Computed values

Formula	Case	Method	Remark	Initial-state term of ΔE_B(N 1s) relative to the substrate line [eV]
bare cubic TaN(100), distorted	N atom (bonded to 2 C and Hf) of intact adsorbed Hf(NEtMe)4, coverage 0.65 per nm²	r2SCAN ΔSCF on r2SCAN+rVV10 geometries	its lab check passed, but had no case like this; the thin slab distorts; the surface is metastable, as it has a lower form; the slab is probably too thin, so it may be 0.4 eV off	-0.97